Calculated properties

formula, system, functional, aluminum–carbon bond length in the adsorbate [Å]
Al(CH3)3 on Al/Sc-terminated Al3Sc(111) with 7.7 preadsorbed Br atoms/nm², in-plane cell area 1.16 nm², rev-vdW-DF2, 1.97